crystal	symmetry	system	method	result
ordered Rb0.5K0.5Cl	P4/mmm	Sr substituting for Rb, dopant: Sr, 25%	PBE	a 4.034 angstrom; unit-cell parameter c 16.04 angstrom; mean dopant-site bond length (CN = 8) 3.482 angstrom; volumetric strain based on volume per atom 8.324 %
BaTiO3 (barium metatitanate)	Pmm2	Fe substituting for Ti, -3% (100) epitaxial strain, dopant fraction 1/8	PBEsol	a 3.844 angstrom; b 4.066 angstrom; unit-cell parameter c 3.939 angstrom; mean dopant-site bond length (CN = 6) 1.965 angstrom; volumetric strain based on volume per atom 0.453 %
NiCuAl5	R3m	In substituting for Al (site 3 of 5), 1-in-20 replacement	PBEsol	a 2.801 angstrom; unit-cell parameter c 44.80 angstrom; mean dopant-site bond length (CN = 12) 2.874 angstrom; volumetric strain based on volume per atom 2.188 %
WMo2	P-3m1	-	PBE	a 4.478 angstrom; unit-cell parameter c 2.744 angstrom; ρ_calc 13.09 g/cm³; mean nearest-neighbour (NN) spacing 2.741 angstrom; smallest interatomic separation 2.739 angstrom